DFT results

formula & case & theory & remark & result \\
\hline
the aqueous cleavage of the Ge-O bond of Ge(OH)3-OSiH3 (a cluster model of SiGe's oxide) by two HF & 3 further explicit waters, etchant at 1 mol/L, its parts already together, a second alternative to the lowest path found, associative path & r2SCAN-D4/SMD//B3LYP-D4 & this method missed its lab check & activation free energy at 25 °C (largest rise from the reactants or any earlier minimum) 34.3 kJ/mol \\
a-In-Ga-O (cation ratio In:Ga = 1:2) & O atom (neighbours Ga at 1.82 Å (which has 4 O), Ga at 1.88 Å (4 O), In at 2.15 Å (4 O); 2.83 Å from the defect) at an O vacancy (charge +1; the missing O was bonded to 1 In and 3 Ga; nearest metals Ga at 2.1 Å, In at 2.1 Å, Ga at 2.2 Å, Ga at 2.4 Å and Ga at 3.2 Å) & HSE06 on r2SCAN geometries & a learned potential made the glass; it may ionize in a larger cell; this form is never the stable one in HSE06 & spin-up minus spin-down s-electron count in the atomic PAW sphere 0.012 electrons; atomic p spin population (PAW sphere) 0.048 electrons \\
gaseous Co(MeCp)(CO) & name: carbonyl(methylcyclopentadienyl)cobalt & PBE0-D3(BJ)//ωB97X-D3(BJ) & not checked against measurements & adiabatic electron affinity EA_ad 0.77 eV; negative-ion vertical detachment energy 1.26 eV \\
solid C8H18Si2 (SMILES C[Si](C)(C)C#C[Si](C)(C)C) & molecular crystal, sp. gr. P21/c, Z(primitive) = 2 & rev-vdW-DF2 & this method missed its lab check on differences between like compounds; this functional's sublimation energies depend on the pseudopotentials & static energy of sublimation ΔE$_{sub}$, phonons and molecular vibrations excluded 82.6 kJ/mol; ΔH$_{sub}$(298 K) 76.6 kJ/mol; cohesive energy of the crystal relative to unrelaxed molecules 84.1 kJ/mol; ΔE$_{relax}$ (isolated molecule, crystal geometry → optimized geometry) -1.6 kJ/mol \\
zinc-blende BP & antimony incorporated on the boron sublattice (SbB), net charge +1, 1 unpaired e⁻, 1E20 defects/cc, free-carrier scattering omitted & PBEsol (partly with r2SCAN force constants) + T-matrix and Boltzmann transport & the same calculation in r2SCAN missed its lab check on dopants that give free carriers; leaves out scattering by the defect's spin or reorientation; from a small supercell, whose images affect the defect strongly & 200 K lattice thermal conductivity 183 W/m·K; 400 K lattice thermal conductivity 110 W/m·K; 600 K lattice thermal conductivity 84.5 W/m·K \\
TiN(111) with a complete O monolayer at the would-be N positions and 1/3 ML of H bound to O & Zr atom (bonded to 4 Cl, and to O of the surface) of intact adsorbed ZrCl4, coverage 1.08 × 10¹⁴ cm⁻² & r2SCAN on r2SCAN+rVV10 geometries & an idealized termination & ground-state Bader charge of Zr 2.43 e; final-state Bader charge of Zr, including the core-hole charge 2.18 e; Bader electrons gained by the adsorbate upon core-hole creation (overestimates the charge transfer) 0.96 \\
the aqueous conversion of [Hf(C2O4)(OH)3(H2O)]⁻ (distorted octahedral, singlet, ligand bound by 2 carboxyl O) to [Hf(C2O4)(OH)3(H2O)2]⁻ (pentagonal bipyramidal, singlet, ligand bound by 2 carboxyl O) & balanced by liquid water; ligand, in any protonation state: oxalate & r2SCAN-D4/SMD//B3LYP-D4 with no outer waters & not checked against measurements & change in standard Gibbs free energy at 25 °C 21.4 kJ/mol \\
SiI$_{2}$* → SiI* + I* on the Si-terminated tetragonal WSi$_{2}$(112) surface & - & optB88-vdW//rev-vdW-DF2 & not checked against measurements; a pose with a barely broken bond is lower & surface reaction energy ΔE, each adsorbate in its own cell -0.32 eV \\